{"compound": "tetragonal Ag-Zn-Sn compound Ag12Zn3Sn", "space_group": "P4/mmm", "system": "neutral interstitial argon atom (Ar_i), 32-site supercell, all Δμ = 0 relative to the elemental phases", "method": "SG4", "remark": "doubtful: it includes the strain energy of another functional's geometry", "defect formation energy [eV]": 5.3}
{"compound": "cubic Ba2TiFeO6 (barium titanium iron oxide)", "space_group": "Fm-3m", "system": "neutral vacant iron site (Va_Fe), 40-site supercell, all Δμ = 0 relative to the elemental phases", "method": "SOGGA", "remark": "doubtful: it includes the strain energy of another functional's geometry", "defect formation energy [eV]": 6.2}